{"compound": "gas-phase reaction Al(CH3CH(CH2)CH3)2(iPr-amd) → Al(CH3CH(CH2)CH3)2 + iPr-amd", "system": "iPr-amd: N,N'-diisopropylacetamidinate", "method": "a collision-limit estimate on ωB97M-V//PBE0-D3(BJ) with Lindemann falloff", "remark": "not checked against measurements", "lg(k_upper / s⁻¹) at 300 °C, 100 Pa of N2": -26.3}